First-principles data

| Crystal | Symmetry | Case | Theory | Remark | Result |
|---|---|---|---|---|---|
| Pd₃TlH | Pm-3m, no. 221 | r2SCAN-relaxed structure | r2SCAN with spin–orbit coupling + Boltzmann transport with a constant relaxation time | the same calculation in r2SCAN missed its lab check on Hall coefficients for a constant mean free path; the mean Hall coefficient's sign depends on the scattering that is assumed | ordinary weak-field Hall coefficient at 295 K (negative if electron-like) -6.75 ×10⁻¹⁰ m³/C |
| Hf₂In₅ | P4/mbm, no. 127 | r2SCAN-relaxed structure | PBEsol + Boltzmann transport with a constant mean free path | the same calculation in r2SCAN missed its lab check; so anisotropic that a polycrystal's value can lie far from the mean | apparent carrier density from the size of the mean Hall coefficient at 295 K 0.836 ×10²² cm⁻³; Hall mobility at 295 K per nm of mean free path 3.47 cm²/(V s) |
| amorphous Si3N4 with 4.3 NH2 and 4.3 NH per nm², carrying the product of N-H* + Ru(EtCp)2 → N-Ru(EtCp)* + EtCpH | - | reaction Ru(EtCp)* + H2 → RuH* + EtCpH, lateral cell area 1.16 nm², under 10 Pa of gas | transition-state theory on HSE06-D3(BJ)//r2SCAN+rVV10 | not checked against measurements; a structure isn't fully relaxed; its edge-sharing tetrahedra may be unusually reactive; one patch of a glass that a learned potential made; the precursor's own reaction is doubtful; the product can fall back, so it assumes a further step that takes 1 s; the slab has a lower form; with estimated vibrations | log10 of the net rate per site in s⁻¹, ignoring competing reactions (150 °C) -20.5; log10 of the net rate per site in s⁻¹, ignoring competing reactions (250 °C) -18.8; log10 of the net rate per site in s⁻¹, ignoring competing reactions (350 °C) -16.8; log10 of the net rate per site in s⁻¹, ignoring competing reactions (450 °C) -13.5 |
| amorphous Al2O3 with 7.2 OH per nm² | - | MoCl5 adsorbed on a full inhibitor layer of acetic acid (bound by AcOH + OH* → C2H3O2* + H2O; 5.4 per nm²), less one molecule per cell,, 1.11 nm² cell, gas at 10 Pa | transition-state theory on optB88-vdW//r2SCAN+rVV10 | not checked against measurements; one patch of a glass that a learned potential made; the reference layer relaxed to a lower form; the slab has a lower form; with estimated vibrations | log10 of the equilibrium fractional coverage by the intact molecule, ignoring reactions (400 °C) -6.3 |
| gas-phase reaction TaCl4(acac) → TaCl3(acac) + Cl | - | acac: acetylacetonato | r2SCAN-D4//PBE0-D3(BJ) | - | bond dissociation enthalpy at 298 K 357.2 kJ/mol |
| Ti | P6₃/mmc, no. 194 | Zn_Ti at the prismatic ⟨a⟩ edge dislocation, b = 1/3⟨11-20⟩, ξ ∥ [0001], gliding on (1-100), periodic images of the defect 9.2 Å apart along the line | PBEsol | the same calculation in r2SCAN missed its lab check in other metals | binding energy to the dislocation (positive if they attract) 0.34 eV |
| aqueous oxidation of the Ge-Si bond of GeH-Si at a corner of a ten-atom cage cut from silicon and capped with H, as on a (111) face, with Si elsewhere (a cluster model of SiGe) by HO2⁻ | - | multistep oxidation in 1 M etchant with 3 extra explicit solvent waters | PBE0-D3(BJ)/SMD//B3LYP-D4 | this method missed its lab check; ωB97M-V's barriers for Ge and SiGe are far above those from measured etch rates | Gibbs energy barrier at 25 °C (largest rise from the reactants or any minimum reached first) 45.5 kJ/mol; log10 of the Eyring rate per bond in s⁻¹ (25 °C, 1 mol/L of etchant) 4.8 |
| elementary step CH₂CHCH₂* → CH₂CCH₂* + H* on the Si-terminated (011) surface of IrSi (axes b < a < c) | - | - | rev-vdW-DF2 | this method missed its lab check | activation barrier from the adsorbed reactant 1.32 eV |
| amorphous organosilicate dielectric (SiCOH) averaging 0.33 methyl groups per silicon atom (simulated as Si₃₀C₁₀O₅₅H₃₀) | - | one triplet O2 molecule, at one cell's bottleneck, in a ring of 11 Si and 11 O atoms, centred 1.31 Å from the nearest atom of the undisturbed glass, closest contact O to H 2.35 Å, at the transition state | r2SCAN+rVV10 | the glass is a bond-switching model; the search can miss sites where the gas takes an electron or reacts | Bader charge of the molecule -0.03 e; share of the free molecule's spin that stays on it 0.99; bond length in the molecule 1.223 Å; largest displacement of an atom of the glass 1.38 Å; strain energy of the glass 0.36 eV |
| CH₃CHCHC(ads) → CH₂CHCHC(ads) + H(ads) on Si-terminated CoSi₂(111) | - | - | r2SCAN+rVV10//rev-vdW-DF2 | not checked against measurements | reaction energy (each species adsorbed separately) 0.19 eV |
| gaseous SnBrI3⁺ | - | doublet, cation of: bromotriiodotin | ωB97X-D3(BJ) | - | lowest Hirshfeld spin population on one I atom -0.01; highest Hirshfeld spin population on one I atom 0.50 |
| bare Mo(110) | - | ordered monolayer of the thiol C12H26S (R-SH → RS* + ½ H2, R = dodecyl) | optB88-vdW on rev-vdW-DF2 geometries | this kind of calculation missed its lab check | packing density with the lowest energy per molecule (out of 3.58, 4.09 and 4.77) 3.58 molecules/nm² |
| the gas-phase dissociative ionization e⁻ + Si(SiMe3)F3 → Si(SiMe3)F2 + F⁺ + 2 e⁻ | - | - | ωB97M-V//ωB97X-D3(BJ) | not checked against measurements | thermochemical threshold energy at 0 K 24.27 eV |
| reaction of [Ru(NH₂OH)(H₂O)₅]³⁺ with NH₂OH in water to yield [Ru(NH₂OH)₂(H₂O)₄]³⁺ and H₂O | - | ligand, in any protonation state: hydroxylamine | LC-ωPBE-D3(BJ)/SMD//B3LYP-D4 with no outer waters | the same calculation in ωB97M-V/SMD missed its lab check; the method's mean absolute error on like measurements is 8.8 log units | log10 of the binding constant at 25 °C 8.7 |
| OH-terminated amorphous SiO₂ (4.1 OH nm⁻²) | - | etch step (*O)3SiF + ClF3(g) → (*O)2SiF2 + *OClF2 (ClF3 breaking the Si-O back bond), attack on the 1.63 Å bond of the Si with pre-reaction bonds to F (1.59 Å) and O (1.60, 1.61, 1.63 Å), in a cell of 1.45 nm² | RPBE//r2SCAN+rVV10 | r2SCAN+rVV10 missed its lab check on barriers; a lower path may exist; one patch of a glass that a learned potential made; one site of one small amorphous model; the reference surface relaxed to a lower form; the surface is metastable, as it has a lower form | activation barrier (from the adsorbed state) 0.93 eV; transition-state energy (relative to the separated reactants) 1.26 eV; reverse barrier 1.92 eV; overall barrier (largest rise from any state to a later one) 1.26 eV |
| pair of neutral In and W atoms in vacuum | - | state: lowest found, energy reference: free atoms | scalar-relativistic r2SCAN | not checked against measurements; lacks spin-orbit coupling, which matters here | interaction energy (1.8 Å apart) 9.431 eV; interaction energy (2 Å apart) 3.306 eV; interaction energy (2.2 Å apart) 0.456 eV; interaction energy (2.4 Å apart) -0.880 eV; interaction energy (2.6 Å apart) -1.509 eV |